Simulation summary

Compound, Space group, Functional, Result
BaO6TaU, P-31c, r2SCAN+U, mean electron effective mass 11.00 m_e
Au2MgO16S4, Fdd2, r2SCAN shifted to the HSE06 gap, refractive index at long wavelengths 1.85; electronic permittivity 3.41; refractive index at 589 nm 1.92; birefringence at long wavelengths 0.273; birefringence at 589 nm 0.347; Abbe number 14
C28H24HgN2O2S2, P-1, r2SCAN+rVV10, volume 10.3 Å³/atom
CuF6Mg2, Cmce, r2SCAN+U, other spins edge below the valence band top 0.02 eV; other spins edge above the conduction band bottom 2.58 eV
CoCuPt2, Cmmm, r2SCAN, "sizes of spin moments (with spin-orbit coupling, Co) 2.22 μB"
yttrium trinitrate (Y(NO3)3), P2_1/c, r2SCAN+rVV10, bulk over shear modulus 1.81; longitudinal sound speed 4.08 km/s; transverse sound speed 2.30 km/s; mean sound speed 2.56 km/s; Debye temperature 332 K; minimum lattice thermal conductivity 0.91 W/(m K)
AsLa2LiO6, C2/m, HSE06, theoretical least direct gap 5.61 eV; theoretical band gap with spin-orbit coupling 5.37 eV
Ac2K2PaTe6, C2/m, r2SCAN+rVV10 shifted to the HSE06 gap, refractive index at long wavelengths 2.25; electronic permittivity 5.04; refractive index at 589 nm 2.38; birefringence at long wavelengths 0.159; birefringence at 589 nm 0.211; onset of direct absorption at 1 per μm 2.46 eV
AlCa2Li, Fm-3m, r2SCAN, states at the Fermi level per eV per atom of its element (Ca 3d) 0.48; states at the Fermi level per eV per atom of its element (Al 3p) 1.26
Cu3Ga4GeSr2, P-4m2, r2SCAN, width of hyperbolic range 0.00 eV; mean interband ε2 from 800 to 2500 nm 41
Cu5Au6Ge, Cmmm, r2SCAN, states at the Fermi level 0.31 per eV per atom
Au5Ca4Cu2, P2/m, r2SCAN, unscreened plasma energy of free electrons 4.42 eV; least unscreened plasma energy over polarisations 4.08 eV; lowest plasmon 9.27 eV; plasmonic quality −ε1/ε2 at 633 nm 0.58; sunlight absorbed by an opaque piece 37 %; daylight through a 10 nm film 38 %
BiGe3Sc8Te4, R-3m, r2SCAN, mean Bader charge (Sc) 1.59 e; mean Bader charge (Ge) -1.95 e; mean Bader charge (Bi) -1.55 e; mean Bader charge (Te) -1.33 e
AlIn4Mg2Sr, R-3m, r2SCAN, field gradient Vzz (Sr) -1.35 ×10²¹ V/m²; field gradient's asymmetry (Sr) 0.00; quadrupole coupling size (Sr) 9.93 MHz; highest NQR line (Sr) 1.66 MHz; field gradient Vzz (Mg) 0.48 ×10²¹ V/m²; field gradient's asymmetry (Mg) 0.00
Mg5Pd6Y, P2/m, r2SCAN, nearest neighbours (Mg–Pd) 2.73 Å; nearest neighbours (Y–Pd) 2.84 Å
In3Rh4Ta, P4/mmm, r2SCAN, absorption of a small sphere in water (400 to 700 nm) 17 μm²/μm³; absorption of a small sphere in water (700 to 1350 nm) 5.3 μm²/μm³